Simulation summary

crystal, space group, method, volume per atom [A^3/atom]
TiTaCo2Si2, "Amm2, no. 38", rev-vdW-DF2, 13.1